Computed values

| crystal | symmetry | case | method | result |
|---|---|---|---|---|
| NaAg4F5 | I4/m | interstitial H | the study of a defect (r2SCAN+rVV10, against HSE06's band edges) | E_form (mid-gap Fermi level, growth conditions favoring the defect) 0.45 eV |
| BiAsTe3 | P21/m | substitutional N impurity at the Te site | the study of a defect (r2SCAN+rVV10, against HSE06's band edges) | E_form (mid-gap Fermi level, growth conditions favoring the defect) 2.46 eV |
| fergusonite yttrium tantalate | C2/c | S interstitial | the study of a defect (r2SCAN, against HSE06's band edges) | E_form (mid-gap Fermi level, growth conditions favoring the defect) 4.54 eV; interstitial E_f at E_F = E_g/2 (elemental chemical potential) 4.54 eV |
| Cd4SeS3 | Pmn21 | O interstitial | the study of a defect (r2SCAN, against HSE06's band edges) | E_form (mid-gap Fermi level, growth conditions favoring the defect) 1.95 eV; interstitial E_f at E_F = E_g/2 (elemental chemical potential) 0.05 eV |
| monoclinic bismuth oxide | - | substitutional Pb impurity at the Bi site | the study of a defect (r2SCAN, against HSE06's band edges) | E_form (mid-gap Fermi level, growth conditions favoring the defect) 0.25 eV |
| Nb8SrO14 | Pbam | Sc interstitial | the study of a defect (r2SCAN, against HSE06's band edges) | E_form (mid-gap Fermi level, growth conditions favoring the defect) 1.03 eV; interstitial E_f at E_F = E_g/2 (elemental chemical potential) -2.51 eV |
| BeZnSi2P4 | I-4 | interstitial Fe | the study of a defect (r2SCAN, against HSE06's band edges) | E_form (mid-gap Fermi level, growth conditions favoring the defect) 2.15 eV; interstitial E_f at E_F = E_g/2 (elemental chemical potential) 1.88 eV |
| Zn3HgTe4 | Pmn21 | substitutional Ag impurity at the Zn site | the study of a defect (r2SCAN+rVV10, against HSE06's band edges) | E_form (mid-gap Fermi level, growth conditions favoring the defect) 0.01 eV; ΔH_f of the defect at E_F = E_VBM + E_g/2 on its energetically preferred site, in its most favorable growth limit 0.01 eV |
| pretulite (scandium phosphate) | - | Ni interstitial | the study of a defect (r2SCAN, against HSE06's band edges) | E_form (mid-gap Fermi level, growth conditions favoring the defect) 3.23 eV; interstitial E_f at E_F = E_g/2 (elemental chemical potential) 3.23 eV |
| In7AlSb8 | F-43m | C on Sb's site | the study of a defect (r2SCAN+rVV10, against HSE06's band edges) | E_form (mid-gap Fermi level, growth conditions favoring the defect) 2.89 eV |
| MgS | F-43m | P on S's site | the study of a defect (r2SCAN, against HSE06's band edges) | E_form (mid-gap Fermi level, growth conditions favoring the defect) 1.62 eV |
| antifluorite dimagnesium carbide | - | native C interstitial | the study of a defect (r2SCAN, against HSE06's band edges, with one trapped carrier's self-interaction removed) | E_form (mid-gap Fermi level, growth conditions favoring the defect) 1.57 eV; interstitial E_f at E_F = E_g/2 (elemental chemical potential) 1.57 eV |